Computed values

Calculations on D023 MgAg3 [I4/mmm] with r2SCAN yield a N_4d(EF) of Ag in states/(eV·Ag atom) of 0.029.